r2SCAN+rVV10 predicts that a top Ni atom (originally bonded to 5 O) carrying 2 Cl and 2 py (the surface has 2 H on its O atoms; py = pyridine) on bare NiO(100) (1.38 nm² cell) has a q$_{Bader}$(Ni) of 1.16 e, a total net charge on the ligands (Bader) of -1.16 e, a Δz(Ni), outward positive of 2.34 Å, a shortest Ni–surface bond length of 2.04 Å and a number of surface bonds retained by the Ni atom of 1.

r2SCAN+rVV10 predicts that a Ni atom occupying a Mg lattice site in ordered Mg$_{0.75}$Cd$_{0.25}$Te [No. 215] (chemically ordered alloy) has a Bader charge of the Ni atom in charge state +1 of 0.45 e, a Bader charge of the Ni atom in charge state 0 of 0.50 e and a Bader charge of the Ni atom in charge state -1 of 0.27 e.